Computed values

At the PET-OMAD-S (machine-learned potential) level, a sheet of SnGeSe4 (+1.2% biaxial strain in its plane) shows an E(ε) − E(0) of 3.035 meV atom⁻¹ and an average in-plane stress (tensile positive) of 0.994 N/m.
At the SevenNet-0 (machine-learned potential) level, Hf3TiN4 (space group Pm-3m) (+2% biaxial strain in the (111) plane, other dimensions held) shows an E(ε) − E(0) of 16.66 meV atom⁻¹ and a direction-averaged in-plane stress σ$_{ip}$ (positive for tension) of 11.45 GPa.
At the PET-OMAD-S (machine-learned potential) level, orthorhombic zirconium titanium oxide (ZrTiO$_{4}$) (space group #65) (+4.5% shear strain between [100] and [010]) shows an E(ε) − E(0) of 2.861 meV atom⁻¹ and a shear stress σ$_{s}$ of 1.818 GPa.
According to MACE-MPA-0+D3(BJ) (machine-learned potential), rhombohedral lanthanum bismuth aluminum oxide (LaBiAl$_{2}$O$_{6}$) (space group #155) (+2.25% shear strain between [1-100] and [0001]) (remark: doubtful: the cells may differ in a second way, such as a distortion that only some of them made, so their differences needn't come from the stated change) has an E(ε) − E(0) of -0.816 meV atom⁻¹ and a shear stress σ$_{s}$ of 1.460 GPa.
At the PET-OMat-S (machine-learned potential) level, monoclinic Hf$_{2}$Nb$_{2}$CN$_{3}$ (space group #6) (-0.75% biaxial strain in the (001) plane) shows an E(ε) − E(0) of 1.862 meV atom⁻¹ and a direction-averaged in-plane stress σ$_{ip}$ (positive for tension) of -3.366 GPa.
According to PET-OMAD-S (machine-learned potential), δ-MoN (space group P63mc) (+3.6% uniaxial strain along [0001], other dimensions held) has an E(ε) − E(0) of 24.77 meV atom⁻¹ and a uniaxial stress (+ tensile, − compressive) of 21.70 GPa.
According to PBEsol, rhombohedral lanthanum yttrium aluminum sulfide (LaYAl$_{2}$S$_{6}$) (space group #155) (-2.4% biaxial strain in the (0001) plane) has an E(ε) − E(0) of 13.17 meV atom⁻¹ and a direction-averaged in-plane stress σ$_{ip}$ (positive for tension) of -4.564 GPa.
At the SevenNet-0 (machine-learned potential) level, monoclinic Y$_{2}$GeSiO$_{7}$ (space group #8) (+3% uniaxial strain along [001]) shows an E(ε) − E(0) of 4.040 meV atom⁻¹ and a uniaxial stress (+ tensile, − compressive) of 3.163 GPa.
At the rev-vdW-DF2 level, monoclinic tungsten molybdenum oxide (WMo$_{3}$O$_{12}$) (space group #6) (+1.5% biaxial strain in the (001) plane) shows an E(ε) − E(0) of 4.229 meV atom⁻¹ and a direction-averaged in-plane stress σ$_{ip}$ (positive for tension) of 3.566 GPa.
At the PET-OMat-S (machine-learned potential) level, orthorhombic Hf$_{2}$TiSiO$_{8}$ (space group #35) (-2% biaxial strain in the (100) plane) shows an E(ε) − E(0) of 16.87 meV atom⁻¹ and a direction-averaged in-plane stress σ$_{ip}$ (positive for tension) of -12.95 GPa.
According to SevenNet-l3i5 (machine-learned potential), monoclinic scandium aluminum nitride (Sc$_{5}$AlN$_{6}$) (space group #12) (-1% biaxial strain in the (001) plane) has an E(ε) − E(0) of 3.162 meV atom⁻¹ and a direction-averaged in-plane stress σ$_{ip}$ (positive for tension) of -4.637 GPa.
According to PET-MAD-S 1.6 (machine-learned potential), W2MoSi6 (space group C222) (+1.6% biaxial strain in the (001) plane) has an E(ε) − E(0) of 8.148 meV atom⁻¹ and a direction-averaged in-plane stress σ$_{ip}$ (positive for tension) of 5.960 GPa.
At the WC level, rhombohedral aluminum gallium sulfide (Al$_{3}$GaS$_{6}$) (space group #146) (+2.25% uniaxial strain along [0001], other dimensions held) shows an E(ε) − E(0) of 4.656 meV atom⁻¹ and a uniaxial stress (+ tensile, − compressive) of 3.697 GPa.
At the PET-MAD-S 1.6 (machine-learned potential) level, RbLiTa2O6 (space group Amm2) (-3% biaxial strain in the (001) plane, other dimensions held) shows an E(ε) − E(0) of 32.27 meV atom⁻¹ and a direction-averaged in-plane stress σ$_{ip}$ (positive for tension) of -14.54 GPa.
At the PET-OMAD-S (machine-learned potential) level, BaAlSi (space group P-6m2) (-0.5% biaxial strain in the (0001) plane) shows an E(ε) − E(0) of 0.522 meV atom⁻¹ and a direction-averaged in-plane stress σ$_{ip}$ (positive for tension) of -0.631 GPa.
At the MACE-MPA-0 (machine-learned potential) level, monoclinic intermetallic Co$_{3}$Cu$_{2}$ (space group #12) (+1.6% biaxial strain in the (100) plane, other dimensions held) shows an E(ε) − E(0) of 6.335 meV atom⁻¹ and a direction-averaged in-plane stress σ$_{ip}$ (positive for tension) of 5.347 GPa.